Simulation summary

formula	case	theory	remark	optical effective mass of the electrons [m_e]	unscreened plasma energy [eV]
ZnO (P63mc) at a doping level of 2.6×10²¹ cm⁻³ (6.25% substitution of Zn by As)	periodic array of neutral dopants, at the undoped r2SCAN lattice, site symmetry m, no spin-orbit coupling	LAK on r²SCAN geometries	the same calculation in HSE06 missed its lab check; the mass is rough, as the band is strongly mixed	0.688	2.30
substitutionally Sb-doped Zn₂SnO₄ (P₄₁₂₂) (12.5% of Zn sites, 3.1×10²¹ cm⁻³)	periodic array of neutral dopants, site beside 4 O, at the undoped r2SCAN lattice, site symmetry 2, no spin-orbit coupling	TASK on r²SCAN geometries	the same calculation in HSE06 missed its lab check; the mass is rough, as the band is strongly mixed	0.818	2.28